DFT results

A surface Ag atom (bonded to 9 Ag, and to Al of the adsorbate; level with the adsorbate-free surface's top heavy atom; one of 3 alike) beside the adsorbed product of the step AlMe3 → AlMe2* + Me* on bare Ag(111) (coverage 0.87 per nm²) was studied in r²SCAN ΔSCF on r²SCAN+rVV10 geometries (remark: its lab check passed, but had no case like this; the product may have lower forms), where its core-level Ag 3d5/2 binding energy (from the Fermi level, calibrated to one measured line) equals 368.35 eV, its core-level Ag 3d5/2 binding-energy shift (relative to the substrate's own line) equals 0.03 eV, its initial-state part of the Ag 3d5/2 shift (relative to the substrate's own line) equals 0.02 eV and its final-state (screening) part of the Ag 3d5/2 shift (relative to the substrate's own line) equals 0.01 eV.